Calculated properties

Q: What does r2SCAN give for the (102) surface of barium magnesium zinc phosphide (BaMgZnP2) (space group No. 62)?
A: The surface formation energy is 0.75 J/m2.

Q: What does r2SCAN give for the (11-20) surface of Zr3Co3GaSi2 (space group P-62m)?
A: The surface formation energy is 2.36 J/m2.